When InAlN2 (Cm, no. 8) (Cm order with 58% unlike pairs) is calculated with PET-OMat-S (machine-learned potential), the energy relative to the P3m1 ordering is -40.77 meV atom⁻¹.
When PbBi (P4/mmm, no. 123) is calculated with PBEsol, the density of electronic states g(E) within roughly 0.2 eV on either side of the Fermi level is 0.515 states/eV per atom and the average Fermi velocity is 11.46 10⁵ m/s.